First-principles data

Formula, Space group, System, Method, Remark, Result
CoSbSe4, C2/m, -, rVV10, -, mean distance d_avg of the 6 nearest atoms from the Co site 2.455 Å
TaWO5, C2/c, -, DFT (PBEsol), -, lowest zone-center optical phonon frequency (negative if imaginary) 39.66 cm^-1
La2AsBr2, P-3m1, on the lattice of La2PBr2, SG4, -, DOS near E_F (about ±0.2 eV) 0.339 states/eV per atom
NbMoF6, P4/mmm, -, DFT (PBEsol), doubtful: the cell isn't fully relaxed, DOS near E_F (about ±0.2 eV) 0.861 states/eV per atom; near-E_F spin polarization 22.30 %; highest spin moment of any atom 0.565 μ_B
CsRbMnF5, Pmmm, -, r2SCAN meta-GGA, -, net magnetic moment μ 0.50 μB per atom
Li3PSe4, Pmn21, -, DFT (PBEsol), -, ΔH_f -0.75 eV per atom
H6InGaN2F6, Cm, -2% biaxial strain in the (001) plane, PET-OMat-S+D3(BJ) (machine-learned potential), -, mean atomic volume 9.9 Å3/atom
La2NiPdZn, Imm2, -, HSE06 hybrid DFT, -, ΔH_f -0.58 eV per atom
A15 V3Si, Pm-3n, "ε_[110] = +1%, uniaxial", DFT-LDA, -, DOS near E_F (about ±0.2 eV) 1.532 states/eV per atom
TiNi3, Pmmn, -, SevenNet-l3i5 (machine-learned potential), -, lowest zone-center optical phonon frequency (negative if imaginary) 117.1 cm^-1
K2Fe2AlGaH12, C2, -1.5% (001) biaxial strain, DFT (PBEsol), -, mean atomic volume 10.1 Å3/atom
Ba2PbTe3, P-3m1, -, r2SCAN0, -, calculated lowest direct bandgap 3.162 eV
Cd2Ta2O7, C2/m, -, WC, doubtful: it includes the strain energy of another functional's geometry, ΔH_f -2.26 eV per atom
C4H14F2CoN2O6, P21/c, -, HISS, -, mean atomic volume 8.5 Å3/atom
Pb3Ge2Sn, I-4m2, -1.5% (001) biaxial strain, PET-MAD-S 1.6 (machine-learned potential), -, mean atomic volume 33.5 Å3/atom
C24H12Cl4N4O2S8, P-1, -, vdW-DF, -, DOS near E_F (about ±0.4 eV) 0.083 states/eV per atom